Simulation summary

crystal	symmetry	functional	remark	m_spin(Tm) [μB]	observed
hcp Tm	P63/mmc	RPBE	4f moments left out	0.00	ordered moment 7 μB (hexagonal, for Tm, neutron diffraction)